Crystal & Space group & Functional & Energy of mixing from TiN and HfN in the P-6m2 structure [meV/atom] \\
\hline
rhombohedral Hf2 N3 Ti1 & R32 & SevenNet-0 (machine-learned potential) & -10.80 \\